Crystal & Case & Functional & Remark & Result \\
\hline
amorphous HfO2 with 6.7 F per nm² & MoO2Cl2 adsorbed on a full inhibitor layer of butanethiol (bound by BuSH + F* → C4H9S* + HF; 4.2 per nm²), less one molecule per cell,, 1.19 nm² cell & ωB97M-V//r2SCAN+rVV10 & not checked against measurements; one patch of a glass that a learned potential made; the slab has a lower form & molecular adsorption energy (negative if bound) -1.09 eV \\
bare (100) face of TiN & reaction C4H10N* → C4H8 + NH2* at a full inhibitor layer of butylamine (bound by BuNH2 → C4H10N* + ½ H2; 5.6 per nm²), slab cell with a surface area of 1.78 nm² & r2SCAN+rVV10 & - & length of the new H-N bond in the product 1.01 Å \\